CaAl2GeO6 in R-3, #148
functional: DFT (r2SCAN)
electron density of states mass: 0.47 m_e
effective density of conduction states at 300 K: 8e+18 per cm³
distance to the next conduction band: 1.91 eV
hole mass: 3.1 m_e
hole density of states mass: 7.3 m_e
effective density of valence states at 300 K: 5e+20 per cm³

ordered Sn0.5Si0.5Se2 in P-42c, #112
functional: r2SCAN+rVV10
electron density of states mass: 0.19 m_e
effective density of conduction states at 300 K: 2e+18 per cm³
distance to the next conduction band: 1.73 eV
hole mass: 2.6 m_e
hole density of states mass: 5.4 m_e
effective density of valence states at 300 K: 3.1e+20 per cm³

HfOSe in P213
functional: DFT (r2SCAN)
electron density of states mass: 3.8 m_e
effective density of conduction states at 300 K: 1.9e+20 per cm³
distance to the next conduction band: 0.00 eV
hole mass: 1.1 m_e
hole density of states mass: 2.1 m_e
effective density of valence states at 300 K: 7.9e+19 per cm³

Rb2Cd2TeO6 in C2/m, #12
functional: DFT (r2SCAN)
electron density of states mass: 0.38 m_e
effective density of conduction states at 300 K: 5.8e+18 per cm³
distance to the next conduction band: 3.31 eV
hole mass: 7.0 m_e
hole density of states mass: 13 m_e
effective density of valence states at 300 K: 1.2e+21 per cm³